Computed values

crystal & space group & system & theory & result \\
\hline
HfMoNiGa$_5$ intermetallic & No. 25 & - & SevenNet-l3i5 (machine-learned potential) & lowest zone-centre optic mode frequency (negative when imaginary) 62.72 cm-1 \\
PbHgSe2 & Pmc21 & - & AM05 & reciprocal of the direction-averaged inverse hole effective mass 0.592 m_e \\
NiIn4 & Im-3m & - & PBEsol+DMFT & maximum long-time d-shell magnetic moment in the paramagnetic phase 0.055 Bohr magnetons; max. instantaneous d moment 0.960 Bohr magnetons; quasiparticle mass enhancement 1/Z 1.100 \\
Ta$_8$Ru$_3$Mg intermetallic & No. 123 & - & r2SCAN & C33 209.3 GPa; C44 103.1 GPa; Voigt-Reuss-Hill Poisson ratio ν$_{VRH}$ 0.366 \\
Ba2TaNbO7 & Amm2 & on the lattice of Sr2TaNbO7 & r2SCAN & reciprocal of the direction-averaged inverse hole effective mass 1.644 m_e \\
TiSi4C5 & R3m & -1% uniaxial strain along [1-100] & PBEsol & computed band gap 1.00 eV \\
FrCsAu6Se4 & C2/m & +1.6% biaxial strain parallel to (010) & HSE06 & longest Se–X distance (X = first-shell neighbor) 2.446 angstrom; strain perpendicular to the (010) plane -1.830 % \\
Au$_2$AlGaS$_4$ (gold aluminum gallium sulfide) & No. 23 & - & HSE06+D3(BJ) & computed smallest direct gap 1.919 eV \\